Calculated properties

Crystal, Symmetry, System, Theory, Remark, Substitution energy [eV]
4Hb-TaSe₂, -, "gold-on-tantalum substitution (site 2 of 2), 1 in 12", rVV10, -, 3.45
Cu₂HgSnSe₂Te₂, C2, "bismuth-on-selenium substitution, 1 in 8", GGA-PBEsol, -, 1.21
YRhPtSi₂, Cmme, "calcium-on-yttrium substitution, 1 in 6", GGA-PBEsol, -, 0.83
HfNbO₄, P4̄2₁m, "fluorine-on-oxygen substitution (next to 2 Hf and 1 Nb), 1 in 16", SOGGA, doubtful: it includes the strain energy of another functional's geometry, 0.72
1T-TiS₂, -, "platinum-on-titanium substitution, 1 in 9", SCAN+rVV10, doubtful: it includes the strain energy of another functional's geometry, 3.59
Bi₃SeS₃, P2₁/m, "antimony-on-selenium substitution, 1 in 4", LDA, doubtful, 0.52
ZrP, R3m, "Sb substituting for P (site 2 of 2), 1 in 14", OFR2, doubtful: it includes the strain energy of another functional's geometry, 2.64
H6AsNO4, I-42d, "W substituting for As, 1 in 4", HSE, doubtful: it includes the strain energy of another functional's geometry, -1.07
PuH₃, P6₃/mmc, "hafnium-on-plutonium substitution, 1 in 6", PET-OMat-S (machine-learned potential), -, 0.04
InGaAl4Sb6, Pm, "Hg substituting for In, 1 in 4", HSE, doubtful: it includes the strain energy of another functional's geometry, 1.01
Y₃GeTe₂, C2/m, "hafnium-on-yttrium substitution (site 2 of 2), 1 in 18", HSE, doubtful: it includes the strain energy of another functional's geometry, 2.07
zinc-blende ZnS, -, "germanium-on-zinc substitution, 1 in 16", SevenNet-l3i5 (machine-learned potential), -, 2.00